First-principles data

| Crystal | System | Theory | Remark | Result |
|---|---|---|---|---|
| gaseous ZrF4(NCMe) | name: (acetonitrile)tetrafluorozirconium | ωB97M-V//ωB97X-D3(BJ) | not checked against measurements; the ion may have a lower form | adiabatic electron affinity (AEA) for forming the rearranged anion 0.66 eV |
| gaseous Ru(C2H4)(CO)4 | name: tetracarbonyl(ethylene)ruthenium | r²SCAN-D4//ωB97X-D3(BJ) | not checked against measurements | adiabatic electron affinity for forming the anion as weakly bound fragments 0.99 eV; negative-ion vertical detachment energy (ion made up of loosely held fragments) 2.62 eV |
| gaseous GeMe2(NiPr2) | name: (diisopropylamido)dimethylgermanium | ωB97M-V//ωB97X-D3(BJ) | not checked against measurements | adiabatic electron affinity 1.40 eV |
| gaseous NbCl4(C2H4) | name: tetrachloro(ethylene)niobium | ωB97M-V//ωB97X-D3(BJ) | not checked against measurements | adiabatic electron affinity 2.98 eV |
| gaseous Fe(acac)2 | name: bis(acetylacetonato)iron | r²SCAN-D4//ωB97X-D3(BJ) | - | adiabatic electron affinity 0.29 eV |
| gaseous AuBr | name: gold monobromide | r²SCAN-D4//ωB97X-D3(BJ) | - | adiabatic electron affinity 2.27 eV |